Calculated properties

Task: estimate the PET-OMat-S (machine-learned potential) result for orthorhombic Zn3Cd2MgTe6 (Pmm2).
Answer: atomic volume 32.5 Å³ per atom

Task: estimate the GGA-PBEsol result for cubic Zn3CrSe4 (P-43m) (spins alternating (001) planes).
Answer: N(E) within ~0.4 eV of EF 0.553 states/eV per atom, largest atomic spin magnetic moment 3.117 μ_B and ΔE vs. ferromagnetic start 47.48 meV per Cr atom

Q: What does HSE12s give for tetragonal Pd6ZrLa (P4/mmm) (+1.5% uniaxial strain along [100])?
A: The N(E) within ~0.2 eV of EF is 0.168 states/eV per atom.

Q: What does SevenNet-0 (machine-learned potential) give for trigonal VLi2F6 (P-31m)?
A: The elastic modulus C11 is 39.62 GPa, the elastic modulus C12 is 80.48 GPa, the elastic modulus C13 is 36.77 GPa, the elastic modulus C33 is 98.43 GPa and the elastic modulus C44 is -66.04 GPa.

Q: What does TPSS give for trigonal BiMg6Ca3Sb2As3 (P31m) (remark: doubtful: it includes the strain energy of another functional's geometry)?
A: The formation energy from the elements is -0.83 eV per atom.

Task: estimate the GGA-PBEsol result for orthorhombic SnAgCuAu (Ama2) (on the lattice of AuCuNiSn).
Answer: N(E) within ~0.2 eV of EF 0.252 states/eV per atom

Q: What does HSE06+D3 give for orthorhombic C4H9NS3 (P212121)?
A: The computed lowest direct bandgap is 2.644 eV and the directional harmonic mean hole mass ⟨1/mh*⟩⁻¹ is 1.581 m0.

Q: What does PBEsol+SOC give for gillespite-type CrSrSi4O10?
A: The total magnetic moment per atom is 0.25 μB/atom.

Task: estimate the r²SCAN-L result for V2Mn (P-3m1).
Answer: N(E) within ~0.2 eV of EF 0.726 states/eV per atom

Q: What does HSE give for monoclinic La4GeAsTe2 (P2/m) (-0.5% biaxial strain in the (010) plane)?
A: The computed band gap is 0.00 eV.

Task: estimate the PET-OMat-S (machine-learned potential) result for Sn4Pb2S3Te3 (P3m1).
Answer: atomic volume 29.4 Å³ per atom

Task: estimate the r²SCAN result for K4Au2PBi (Amm2) (-2% uniaxial strain along [100]).
Answer: strain energy per atom 0.540 meV per atom and uniaxial stress (+ tensile, − compressive) -0.250 GPa

Q: What does WC give for hexagonal LiIBr2 (P63/mmc)?
A: The conduction-band effective mass is 0.34 m0.

Q: What does GAM give for Hg3Zn3SSe5 (P3m1)?
A: The computed band gap is 0.00 eV.

Q: What does LDA give for orthorhombic SnCdSSe (Pmm2)?
A: The N(E) within ~0.2 eV of EF is 0.271 states/eV per atom.

Q: What does GFN1-xTB (tight binding) give for rhombohedral Ga4AlNP4 (R3m)?
A: The atomic volume is 20.5 Å³ per atom.